DFT-LDA run on ZnCuAg2 [#12] (remark: without LO-TO splitting) finished: highest phonon wavenumber at q = 0 (without LO–TO splitting) = 235 cm^-1